DFT results

diplatinum silicide (I4/mmm), rearranged configuration of N initially on the Pt site / RPBE (remark: not checked against measurements; a host atom left its site as it relaxed) / E_f − E_f,min for N sites, Pt-rich limit bounded by zero native defect formation energy: 0.21 eV / E_f − E_f,min for N sites, Si-rich limit bounded by zero native defect formation energy: 0.00 eV / formation energy relative to the most stable N site, at the midpoint of the chemical potential range: 0.00 eV
Al5Mo (R-3c), interstitial N next to a vacancy of Al, vacancy on the 12c Al site, in a hole beside the vacant site / PBEsol (remark: not checked against measurements; probably only metastable against splitting into two defects) / E_f − E_f,min for N sites, Al-rich limit bounded by zero native defect formation energy: 1.64 eV / E_f − E_f,min for N sites, Mo-rich limit bounded by zero native defect formation energy: 1.13 eV / formation energy relative to the most stable N site, at the midpoint of the chemical potential range: 1.38 eV
Zr3Al (Pm-3m), Zr vacancy neighboring a N interstitial / PBEsol (remark: not checked against measurements) / E_f − E_f,min for N sites, Zr-rich limit bounded by zero native defect formation energy: 2.44 eV / E_f − E_f,min for N sites, Al-rich limit bounded by zero native defect formation energy: 2.00 eV / formation energy relative to the most stable N site, at the midpoint of the chemical potential range: 2.22 eV